{"formula": "SiO2 on Si0.5Ge0.5(001) pseudomorphic to Si", "case": "Si dangling bond (backed by two Si and one Ge, a model of the Pb1 centre) near the interface, 1.0 Å into the Si0.5Ge0.5 from interface 1, total charge 0, reaction: Si• + HF → Si-F + H", "xc": "r2SCAN+rVV10", "remark": "one path at one site in one model; the released atom ends up bonded, not free; not checked against measurements", "ΔE_rxn [eV]": 0.18}
{"formula": "oxygen vacancy near the a-La2O3/a-SiO2 interface", "case": "2.4 Å into the amorphous La2O3 from interface 1, total charge 0, reaction: the O vacancy + H2 → 2 H on its cations", "xc": "DFT-HSE06", "remark": "one path at one site in one model; the start was held apart, and is no minimum; a lower spin state wasn't relaxed; not checked against measurements", "ΔE_rxn [eV]": -1.74}
{"formula": "an O vacancy near the interface of HfO2/SiO2 on Si(110)", "case": "0.5 Å into the amorphous SiO2 from interface 1, the upper (110) face of Si against SiO2, total charge 0, reaction: Si-Si + H2O → Si-OH + H-Si", "xc": "r2SCAN+rVV10", "remark": "one path at one site in one model; not checked against measurements", "ΔE_rxn [eV]": -0.65}
{"formula": "near-interface N vacancy in HfO2/GaN(0001)", "case": "6.2 Å into the GaN from interface 2, the N face, (000-1), of GaN against HfO2, total charge +2, reaction: H in the N vacancy → the vacancy + H on a nearby anion", "xc": "HISS", "remark": "one path at one site in one model; an end point may not be fully relaxed; the path dips below its end; the products have a lower arrangement; not checked against measurements", "ΔE_rxn [eV]": 1.57}